First-principles data

## the gas-phase dissociative electron attachment e⁻ + ZrF4(py) → ZrF3(py)⁻ (rearranged) + F, py: pyridine
B2GP-PLYP-D3(BJ)//ωB97X-D3(BJ) results
remark: not checked against measurements
reaction threshold energy from thermochemistry at 0 K: 4.95 eV

## Zr5AgSb3 (P63/mcm), r2SCAN structure
PBEsol + Boltzmann transport with a constant mean free path results
remark: the same calculation in r2SCAN missed its lab check; so anisotropic that a polycrystal's value can lie far from the mean
apparent charge-carrier density from the modulus of the mean Hall constant at 295 K: 0.681 ×10²² cm⁻³
Hall mobility per nm of mean free path at 295 K: 3.69 cm2/V·s

## gas-phase dissociative electron attachment e⁻ + Ni(C2Me2)(CO)3 → Ni(CO)3⁻ + MeC≡CMe, C2Me2: 2-butyne
r²SCAN-D4//ωB97X-D3(BJ) results
remark: not checked against measurements
reaction threshold energy from thermochemistry at 0 K: -0.68 eV

## CaSi (Cmcm, orthorhombic), randomly distributed Si vacancies, Si-site fraction 12%, overall site fraction 6.2/100
PBEsol results
r.m.s. atomic displacement √⟨u²⟩ relative to the lattice sites: 0.10 angstrom
largest principal strain against the perfect crystal at equal volume (in any cell, uncertain by up to 2 points): 3.0 %

## vapor-phase SiH4 addition to VOCl3 producing V(SiH3)(OH)Cl3
PBE0-D3(BJ)//ωB97X-D3(BJ) results
remark: not checked against measurements
enthalpy barrier at 298 K with respect to the free reactants on the singlet potential energy surface: 151.5 kJ mol⁻¹

## Si4O5N2 in the amorphous state, one Xe atom, lowest-energy site in one cell, centered 3.17 Å from the nearest atom of the pristine glass, shortest contact Xe–O 3.25 Å
r²SCAN+rVV10 results
remark: not checked against measurements; a learned potential made the glass
gas insertion energy E_ins (w.r.t. the free gas, negative for binding): -0.19 eV
zero-point energy (ZPE) contribution to the energy of solution: 0.01 eV

## a-Ga-Zn-O (cation ratio Ga:Zn = 1:1), O atom (neighbours Zn at 1.96 Å (which has 3 O), Zn at 2.03 Å (4 O), Zn at 2.05 Å (4 O), Zn at 2.22 Å (4 O); 4.25 Å from the defect) at an O vacancy holding one H (charge 0; as H on metal; the missing O was bonded to 1 Ga and 3 Zn; nearest metals Ga at 1.9 Å, Zn at 2.4 Å, Zn at 2.6 Å, Ga at 2.8 Å and Zn at 2.9 Å)
HSE06 on r²SCAN geometries results
remark: a learned potential made the glass; this form is never the stable one in HSE06
s contribution to the local spin moment in the PAW sphere: 0.005 electrons
p-electron spin moment of the atom within its PAW sphere: 0.086 electrons

## hydroxylated alpha-Al2O3 (0001) surface with 15.3 bridging OH groups per square nanometre, reaction O-AlMe2* + O3 → O-AlMe(CH2-OOOH)* (oxidant's insertion; following O-H* + AlMe3 → O-AlMe2* + CH4; the grafted Al is bonded to one O and one OH of the surface), A = 1.37 nm² per surface cell
transition-state theory on RPBE//r²SCAN+rVV10 results
remark: not checked against measurements; a higher saddle may lie on the way; one determinant describes ozone poorly
log10 r (r in s⁻¹ per free site), from the gas phase at 1 Torr and 100 °C: -5.1
log10 r (r in s⁻¹ per free site), from the gas phase at 1 Torr and 200 °C: -3.5
log10 r (r in s⁻¹ per free site), from the gas phase at 1 Torr and 300 °C: -2.5
log10 r (r in s⁻¹ per free site), from the gas phase at 1 Torr and 400 °C: -1.7